First-principles data

1. Bi2O2Te (bismuth oxytelluride) in I4/mmm, (101) face, t_film = 7.6 Å: DFT-PBEsol mean NN distance 2.362 Å, geometric slab thickness excluding atomic radii 5.866 Å, minimum interatomic distance 2.164 Å
2. AgCuNiSn in F-43m, (110) surface, 6.7 Å film: DFT-PBE mean NN distance 2.650 Å, geometric slab thickness excluding atomic radii 4.766 Å, minimum interatomic distance 2.573 Å
3. W2CoNi in Pmmm, (110) face, t_film = 8.7 Å: DFT-PBE mean NN distance 2.558 Å, geometric slab thickness excluding atomic radii 6.466 Å, minimum interatomic distance 2.528 Å
4. yttrium hypocarbide electride, (11-20) face, t_film = 9.0 Å: DFT-PBE mean NN distance 2.341 Å, geometric slab thickness excluding atomic radii 7.145 Å, minimum interatomic distance 2.287 Å
5. PbBrI in P3m1, atomically thin sheet, 1 monolayer: rev-vdW-DF2 mean NN distance 3.123 Å, thickness d from the bottommost to the topmost atom 3.603 Å, lattice parameter a 4.477 Å
6. VOCl (vanadium oxymonochloride) in Pmmn, atomically thin sheet, 1 monolayer: PBE+D3(BJ) mean NN distance 2.083 Å, thickness d from the bottommost to the topmost atom 5.189 Å, lattice parameter a 3.322 Å, unit cell dimension b 3.740 Å
7. HfAl in P-6m2, (11-20) face, t_film = 9.2 Å: DFT-PBE mean NN distance 2.852 Å, geometric slab thickness excluding atomic radii 7.546 Å, minimum interatomic distance 2.794 Å
8. Ni3Ga, slab model of the (111) surface, thickness ≈ 8 Å, Si substituted for the outermost Ga: DFT-PBEsol mean NN distance 2.425 Å, thickness d from the bottommost to the topmost atom 6.015 Å, distance from a substituted site to the nearest host atom in the film 2.392 Å